Task: estimate the DFT-PBEsol result for Zr4Hf4Sc3 in #71.
Answer: bulk modulus 85 GPa